[r2SCAN] Nd2PtO4(3 1 1) surface [#64]: surface energy = 1.20 J/m2